Formula, Symmetry, Method, Result
Ba5SiSb2, Pnma, r2SCAN+rVV10, hole mass (along a) 0.91 m_e; hole mass (along b) 0.98 m_e; hole mass (along c) 2.5 m_e
GaNb₂, No. 136, DFT (r2SCAN), interband ε2 (0.5 eV) 112; interband ε2 (0.75 eV) 89; interband ε2 (1 eV) 60; interband ε2 (1.25 eV) 42; interband ε2 (1.5 eV) 36; interband ε2 (2 eV) 25
KNb₈O₁₄, No. 55, DFT (r2SCAN), nearest neighbours (Nb–O) 1.97 Å; nearest neighbours (K–O) 2.81 Å
Ba₂CuGa₄Pd₃, No. 115, DFT (r2SCAN), interband ε2 (0.5 eV) 79; interband ε2 (0.75 eV) 50; interband ε2 (1 eV) 33; interband ε2 (1.25 eV) 27; interband ε2 (1.5 eV) 26; interband ε2 (2 eV) 15